According to BEEF-vdW, a neutral Ar interstitial in ZnNbF6 (P312) (24-atom cell, from the pure elements) (remark: doubtful: it includes the strain energy of another functional's geometry) has a ΔEf of 3.5 eV. According to DFT (r2SCAN), the neutral In(La) defect (14-fold site) in C2In3La9 (P-3m1) (28-atom cell, from the pure elements) has a ΔEf of 0.9 eV. According to DFT (PBEsol), a neutral Ni-on-Co antisite (next to 6 Co and 6 Ni) in Co7Ni2 (P-31m) (27-atom cell, Ni-rich) has a ΔEf of 0.0 eV. At the DFT (PBEsol) level, the neutral V(Ti) defect in N3NbTiW (P-6) (36-atom cell, from the pure elements) shows a ΔEf of 5.0 eV. According to DFT (LDA), the neutral v(Se) defect (site 1 of 3) in a sheet of Se3V2 (30-atom cell, V-rich) (remark: doubtful: it includes the strain energy of another functional's geometry) has a ΔEf of 2.4 eV. According to DFT (r2SCAN), the neutral V(Au) defect in AuC2PTa4 (P-6m2) (32-atom cell, from the pure elements) has a ΔEf of 2.4 eV. According to r²SCAN+rVV10, a neutral Ni interstitial in NiNb2S6 (C2/m) (27-atom cell, from the pure elements) has a ΔEf of -0.3 eV. According to MACE-MPA-0 (machine-learned potential), the neutral V(Pt) defect (site 1 of 2) in Pt2Se10Ta2Ti (P1) (30-atom cell, from the pure elements) (remark: doubtful: it includes the strain energy of another functional's geometry) has a ΔEf of 2.4 eV. At the PET-OMat-S (machine-learned potential) level, the neutral V(Al) defect (next to 6 Al, 6 Co and 2 Cu) in Al6Co5Cu (Cmmm) (36-atom cell, from the pure elements) shows a ΔEf of 2.4 eV. At the DFT (r2SCAN) level, a neutral O vacancy (site 3 of 4) in Mg3Zn4O7 (Imm2) (28-atom cell, from the pure elements) shows a ΔEf of 4.7 eV. According to DFT (r2SCAN), a neutral Fe-on-Mn antisite in Ti2MnFe (Fm-3m) (32-atom cell, from the pure elements) has a ΔEf of -0.3 eV. According to MACE-MPA-0 (machine-learned potential), a neutral C vacancy in V2CGe (R3m) (28-atom cell, from the pure elements) has a ΔEf of 2.0 eV.